HSE06 ΔSCF on r2SCAN geometries predicts that the Si_Zr–Y_Zr complex in monoclinic zirconia [P2₁/c] (charge -1, atom: Y with 7 O at 2.14 to 2.39 Å, part of the defect) (remark: such values missed their lab check, which had only other elements) has a core-level Y 3d binding-energy shift (relative to Y on Zr's site at charge -1) of 0.46 eV.

HSE06 ΔSCF on r2SCAN geometries gives the F_O–Ge_Y complex in cubic yttrium oxide [Ia-3] (charge -2, on the Y site with 6 O at 2.25 to 2.33 Å, atom: Y with 5 O at 2.19 to 2.38 Å and 1 F at 2.20 Å, 2.2 Å from the defect) (remark: such values missed their lab check, which had only other elements) a core-level Y 3d binding-energy shift (relative to the same site in the perfect crystal) of -0.51 eV and a core-level Y 3d binding-energy shift (relative to the mean over Y's sites in the perfect crystal) of -0.43 eV.

HSE06 ΔSCF on r2SCAN geometries predicts that the C_O–Y_Hf complex in ordered Hf₀.₅Zr₀.₅O₂ [Pc] (polar orthorhombic phase, Hf and Zr in alternate (001) planes, charge -1, on the O site with 2 Hf at 2.12 to 2.24 Å and 2 Zr at 2.15 to 2.26 Å, atom: Y with 7 O at 2.22 to 2.98 Å and 1 C at 2.45 Å, part of the defect) (remark: such values missed their lab check, which had only other elements) has a core-level Y 3d binding-energy shift (relative to Y on Hf's site at charge -1) of 0.15 eV.